Computed values

* a free-standing (001) film of 6 cation layers cut from monoclinic (P21/c) HfO2, 2×1 cell, bare, doped with 2 N for O and 1 O vacancy per 53 Å² cell, dopants in the outermost cation layer: r²SCAN on r²SCAN+rVV10 geometries (remark: the same calculation in r2SCAN+rVV10 missed its lab check) segregation energy relative to the middle of the film (negative if favorable) -0.668 eV per N